Calculated properties

At the hybrid DFT (HSE06) level, a pair made of hafnium incorporated on the gallium sublattice and iron incorporated on the gallium sublattice in monoclinic Ga₂O₃ (in its lowest form at each charge) (remark: the supercell may bias an open shell's anisotropy; not checked against measurements) shows a dΔE_f/dε for (001) in-plane biaxial strain (positive in tension), q = +1, εF = 0 at the VBM of -154 meV/% and a strain derivative of the defect formation energy under uniaxial tension along [100], charge state +1, Fermi level at the VBM of -31 meV/%.
According to hybrid DFT (HSE06), C on O's site next to F on O's site in alpha-Al2O3 (R-3c) (in its lowest form at each charge) (remark: the pair may not be bound; the supercell may bias an open shell's anisotropy; not checked against measurements) has a dΔE_f/dε for (001) in-plane biaxial strain (positive in tension), q = +2, εF = 0 at the VBM of -77 meV/%, a lowest slope of formation energy vs. tensile strain among defect orientations, uniaxial stress along [100], charge +2, Fermi level at the valence band maximum of -39 meV/% and a strain coefficient of the formation energy (tension positive) for uniaxial loading along [100] with free lateral relaxation, most positive over orientations, charge +2, Fermi level at EV of -4 meV/%.
According to hybrid DFT (HSE06), a pair made of lutetium incorporated on the hafnium sublattice and fluorine incorporated on the oxygen sublattice in monoclinic HfO₂ (P2₁/c, No. 14) (in its lowest form at each charge) (remark: the supercell may bias an open shell's anisotropy; not checked against measurements) has a dΔE_f/dε for (001) in-plane biaxial strain (positive in tension), q = -1, εF = 0 at the VBM of -129 meV/% and a strain derivative of the defect formation energy under uniaxial tension along [100], charge state -1, Fermi level at the VBM of -96 meV/%.
At the hybrid DFT (HSE06) level, a pair made of magnesium incorporated on the silicon sublattice and aluminum incorporated on the silicon sublattice in beta-Si₃N₄ (in its lowest form at each charge) (remark: the pair may not be bound; the supercell may bias an open shell's anisotropy; not checked against measurements) shows a dΔE_f/dε for (001) in-plane biaxial strain (positive in tension), q = -2, εF = 0 at the VBM of -345 meV/%, a lowest slope of formation energy vs. tensile strain among defect orientations, uniaxial stress along [100], charge -2, Fermi level at the valence band maximum of -155 meV/% and a strain coefficient of the formation energy (tension positive) for uniaxial loading along [100] with free lateral relaxation, most positive over orientations, charge -2, Fermi level at EV of -49 meV/%.
According to DD-r²SCAN, a pair made of titanium incorporated on the hafnium sublattice and fluorine incorporated on the oxygen sublattice in zircon-type HfSiO₄ (in its lowest form at each charge) (remark: the supercell may bias an open shell's anisotropy; not checked against measurements) has a formation energy sensitivity to equibiaxial tensile strain in the (001) plane for the defect with charge 0, ∂E_form/∂ε of 33 meV/%, a rate of change of the formation energy with uniaxial-stress tensile strain along [100], q = 0, lowest value over orientations of -23 meV/% and a dE_f/dε for uniaxial stress ∥ [100] (ε > 0 in tension, q = 0, max. over orientations) of 55 meV/%.
According to DD-r²SCAN, a pair made of zinc incorporated on the tin sublattice and tantalum incorporated on the tin sublattice in rutile SnO₂ (in its lowest form at each charge) (remark: the supercell may bias an open shell's anisotropy; not checked against measurements) has a formation energy sensitivity to equibiaxial tensile strain in the (001) plane for the defect with charge 0, ∂E_form/∂ε of -40 meV/% and a strain coefficient of the formation energy for uniaxial stress along [100], tension positive, charge state q = 0 of -8 meV/%.